Computed values

Crystal, System, Functional, Remark, Result
gas-phase reaction As(OMe)3 → AsH(OMe)2 + HCHO, -, ωB97M(2)//PBE0-D3(BJ), not checked against measurements, one-step activation enthalpy at 298 K 225.8 kJ mol⁻¹
the gas-phase reaction Ru(C2H5)Cp(CO) + Si(NH2)4 → RuH(NHSi(NH2)3)(C2H5)Cp(CO), second reactant: a molecular model of an amino group; surface modeled: silicon nitride, PBE0-D3(BJ)//ωB97X-D3(BJ), not checked against measurements, enthalpy of the singlet transition state relative to the separated reactants at 298 K 81.6 kJ mol⁻¹
homogeneous gas reaction in which VOCl3 and Si2H6 swap ligands to yield VH(O)Cl2 and SiH3SiH2Cl, -, CCSD(T)//ωB97X-D3(BJ), "not checked against measurements; its basis overbinds saddles with such heavy atoms, so the barrier is probably too low", enthalpy of the singlet transition state relative to the separated reactants at 298 K 96.5 kJ mol⁻¹
gas-phase reaction Hf(nPr)(OMe)3 → HfH(OMe)3 + propene, -, PBE0-D3(BJ), not checked against measurements, one-step activation enthalpy at 298 K 138.2 kJ mol⁻¹; molar entropy of activation for one step at 298 K and 1 bar -10 J/(mol K)
gas-phase reaction BMe2(NEt2) → BHMe2 + EtN=CHMe, -, CCSD(T)//PBE0-D3(BJ), not checked against measurements, one-step activation enthalpy at 298 K 231.9 kJ mol⁻¹
the gas-phase reaction Ga(acac)3 + HF → GaF(acac)2 + Hacac, acac: acetylacetonato, PBE0-D3(BJ), not checked against measurements; the barrier from the reactants' complex may be much higher, "single-step enthalpy barrier at 298 K from separated reactants 58.4 kJ mol⁻¹; activation entropy at 298 K and 1 bar for a single step, relative to separated reactants -141 J/(mol K)"
gas-phase reaction Hf(NEtMe)(OMe)3 → Hf(NHMe)(OMe)3 + C2H4, -, r2SCAN-D4//PBE0-D3(BJ), not checked against measurements, one-step activation enthalpy at 298 K 269.5 kJ mol⁻¹
gas-phase reaction RuO4 + Si(OH)(CH3)(OSiH3)2 → RuO3(OSi(CH3)(OSiH3)2)(OH), second reactant: a molecular model of a silanol beside a methyl; surface modeled: a low-k organosilicate, PW6B95-D3(BJ)//ωB97X-D3(BJ), not checked against measurements, enthalpy of the singlet transition state relative to the separated reactants at 298 K 114.1 kJ mol⁻¹
gas-phase reaction TaHF4 → TaF3 + HF, -, ωB97M(2)//PBE0-D3(BJ), not checked against measurements; the saddle lies below the separated products, one-step activation enthalpy at 298 K 268.1 kJ mol⁻¹
gas-phase reaction WCl6 + NH3 → WCl5(NH2) + HCl, -, ωB97M-V//PBE0-D3(BJ), not checked against measurements; the barrier from the reactants' complex may be much higher, "single-step enthalpy barrier at 298 K from separated reactants 72.2 kJ mol⁻¹; ΔG‡ (298 K, 1 bar), one step, relative to separated reactants 113 kJ mol⁻¹; ΔG‡ (500 K, 1 bar), one step, relative to separated reactants 142 kJ mol⁻¹; ΔG‡ (700 K, 1 bar), one step, relative to separated reactants 171 kJ mol⁻¹"
gas-phase abstraction Ni(tmeda)Cl2 + H → Ni(tmeda)Cl + HCl, tmeda: tetramethylethylenediamine, PBE0-D3(BJ)//ωB97X-D3(BJ), the same calculation in ωB97M-V missed its lab check on activation energies; the saddle lies below the separated products, enthalpy barrier at 298 K with respect to the free reactants on the doublet potential energy surface -75.4 kJ mol⁻¹
the gas-phase reaction GaH2(NEt2) → GaH + HNEt2, -, ωB97M-V//PBE0-D3(BJ), not checked against measurements, "one-step activation enthalpy at 298 K 247.8 kJ mol⁻¹; ΔG‡ (298 K, 1 bar), one step 247 kJ mol⁻¹; ΔG‡ (500 K, 1 bar), one step 246 kJ mol⁻¹; ΔG‡ (700 K, 1 bar), one step 246 kJ mol⁻¹"
the gas-phase reaction SnMe3(NMe2) → SnHMe3 + MeN=CH2, -, ωB97M-V//PBE0-D3(BJ), not checked against measurements, "one-step activation enthalpy at 298 K 253.6 kJ mol⁻¹; ΔG‡ (298 K, 1 bar), one step 256 kJ mol⁻¹; ΔG‡ (500 K, 1 bar), one step 256 kJ mol⁻¹; ΔG‡ (700 K, 1 bar), one step 256 kJ mol⁻¹"
gas-phase reaction RuO4 + SiH(OSiH3)3 → RuO2(OSi(OSiH3)3)(OH), second reactant: a molecular model of a hydride; surface modeled: silica, PBE0-D3(BJ)//ωB97X-D3(BJ), not checked against measurements, enthalpy of the singlet transition state relative to the separated reactants at 298 K 22.2 kJ mol⁻¹
the gas-phase reaction AsH3 + HF → AsH2F + H2, -, ωB97M(2)//PBE0-D3(BJ), not checked against measurements; the barrier from the reactants' complex may be much higher, single-step enthalpy barrier at 298 K from separated reactants 230.6 kJ mol⁻¹
gas-phase reaction HfCl4 + HOSiH2OSiH2OH → Hf(OSiH2OSiH2OH)Cl3 + HCl, second reactant: a molecular model of a pair of neighbouring silanols; surface modeled: silica, PBE0-D3(BJ)//ωB97X-D3(BJ), "not checked against measurements; the saddle lies below the separated products; a proton relay through the neighboring OH wasn't searched, and can be far lower; another of the model's groups binds in the highest saddle, which may lie too low", enthalpy of the singlet transition state relative to the separated reactants at 298 K -61.9 kJ mol⁻¹
gas-phase reaction Si(OCH3)3(CH2CH2CH3) + Si(O)(OSiH3)3 → Si(OCH3)3(CH2CH2CH2) + Si(OH)(OSiH3)3, "second reactant: a molecular model of a non-bridging oxygen, which is an Si-O radical; surface modeled: silica", ωB97M-V//ωB97X-D3(BJ), not checked against measurements, enthalpy barrier at 298 K with respect to the free reactants on the doublet potential energy surface -29.4 kJ mol⁻¹
gas-phase reaction Ru(C2H5)Cp(CO)2 + C6H5OH → Ru(OC6H5)(C2H5)(CO)2 + CpH, "second reactant: a molecular model of a phenolic hydroxyl; surface modeled: an oxidised carbon mask, or a resist", PBE0-D3(BJ)//ωB97X-D3(BJ), "not checked against measurements; the saddle lies below the separated products; part of the path wasn't followed, so the barrier may be higher", enthalpy of the singlet transition state relative to the separated reactants at 298 K 101.3 kJ mol⁻¹
vapor-phase exchange reaction of PtCl2(CO)2 with SiH3N(CH3)2 yielding Pt(N(CH3)2)Cl(CO)2 and SiH3Cl, -, ωB97M-V//ωB97X-D3(BJ), not checked against measurements, enthalpy of the singlet transition state relative to the separated reactants at 298 K 43.2 kJ mol⁻¹
gas-phase reaction MoOF4 + Si(OOH)(OSiH3)3 → MoO(OOSi(OSiH3)3)F3 + HF, second reactant: a molecular model of a hydroperoxide; surface modeled: silica, PW6B95-D3(BJ)//ωB97X-D3(BJ), "not checked against measurements; another of the model's groups binds in the highest saddle, which may lie too low", enthalpy of the singlet transition state relative to the separated reactants at 298 K 19.9 kJ mol⁻¹
the gas-phase reaction AlH(CH3)2 → Al(CH3) + CH4, -, ωB97M(2)//PBE0-D3(BJ), the same calculation in ωB97M-V missed its lab check on main-group barriers, "ΔH‡(298 K), single step 319.1 kJ mol⁻¹"
gas-phase reaction SiCl3OCH3 → SiHCl3 + HCHO, -, r2SCAN+rVV10//PBE0-D3(BJ), the same calculation in ωB97M-V missed its lab check on main-group barriers, "ΔH‡(298 K), single step 325.3 kJ mol⁻¹"
the gas-phase ligand exchange ZrCl4 + Si2H6 → ZrHCl3 + SiH3SiH2Cl, -, r2SCAN-D4//ωB97X-D3(BJ), not checked against measurements; the saddle lies below the separated products, enthalpy of the singlet transition state relative to the separated reactants at 298 K 110.7 kJ mol⁻¹
gas-phase ligand exchange SiCl4 + SiH2Cl2 → SiHCl3 + SiHCl3, -, PBE0-D3(BJ)//ωB97X-D3(BJ), not checked against measurements, enthalpy of the singlet transition state relative to the separated reactants at 298 K 164.7 kJ mol⁻¹
gas-phase reaction RuO4 + Si(OH)(OSiH3)3 → RuO3(OSi(OSiH3)3)(OH), second reactant: a molecular model of a lone silanol; surface modeled: silica, PW6B95-D3(BJ)//ωB97X-D3(BJ), not checked against measurements, enthalpy of the singlet transition state relative to the separated reactants at 298 K 113.0 kJ mol⁻¹
the gas-phase reaction Sn(NHtBu)4 → Sn(NH2)(NHtBu)3 + Me2C=CH2, -, PBE0-D3(BJ), not checked against measurements, one-step activation enthalpy at 298 K 256.9 kJ mol⁻¹; molar entropy of activation for one step at 298 K and 1 bar -7 J/(mol K)
the gas-phase abstraction Al(C2H5)3 + OH → Al(CH3CH)(C2H5)2 + H2O, -, PBE0-D3(BJ)//ωB97X-D3(BJ), the same calculation in ωB97M-V missed its lab check on activation energies; the saddle lies below the separated products, enthalpy barrier at 298 K with respect to the free reactants on the doublet potential energy surface -144.6 kJ mol⁻¹
gas-phase reaction Ru(C6H6) + Si(OH)(NH2)3 → RuH(OSi(NH2)3)(C6H6), second reactant: a molecular model of a silanol on nitride; surface modeled: silicon nitride, ωB97M-V//ωB97X-D3(BJ) (ωB97X-V for some structures), "not checked against measurements; another of the model's groups binds in the highest saddle, which may lie too low", enthalpy of the singlet transition state relative to the separated reactants at 298 K -67.0 kJ mol⁻¹
gas-phase reaction SbF3 + NH3 → SbF2(NH2) + HF, -, ωB97M-V//PBE0-D3(BJ), not checked against measurements; the saddle lies below the separated products; the barrier from the reactants' complex may be much higher, "single-step enthalpy barrier at 298 K from separated reactants 31.6 kJ mol⁻¹; ΔG‡ (298 K, 1 bar), one step, relative to separated reactants 74 kJ mol⁻¹; ΔG‡ (500 K, 1 bar), one step, relative to separated reactants 103 kJ mol⁻¹; ΔG‡ (700 K, 1 bar), one step, relative to separated reactants 132 kJ mol⁻¹"
gas-phase reaction CH3CH2SH + cyclo[NHSiH2NHSiH2] → CH3CH2SSiH2NHSiH2NH2, second reactant: a molecular model of a silazane ring of two Si; surface modeled: silicon nitride, PBE0-D3(BJ)//ωB97X-D3(BJ), not checked against measurements; a structure keeps a stray imaginary mode, enthalpy of the singlet transition state relative to the separated reactants at 298 K 68.2 kJ mol⁻¹
gas-phase reaction SiH2Me2 + HF → SiH2MeF + CH4, -, ωB97M-V//PBE0-D3(BJ), not checked against measurements; the barrier from the reactants' complex may be much higher, "single-step enthalpy barrier at 298 K from separated reactants 139.6 kJ mol⁻¹; ΔG‡ (298 K, 1 bar), one step, relative to separated reactants 180 kJ mol⁻¹; ΔG‡ (500 K, 1 bar), one step, relative to separated reactants 208 kJ mol⁻¹; ΔG‡ (700 K, 1 bar), one step, relative to separated reactants 236 kJ mol⁻¹"
gas-phase reaction SEt2 → SHEt + C2H4, -, PBE0-D3(BJ), not checked against measurements, one-step activation enthalpy at 298 K 269.9 kJ mol⁻¹; molar entropy of activation for one step at 298 K and 1 bar 13 J/(mol K)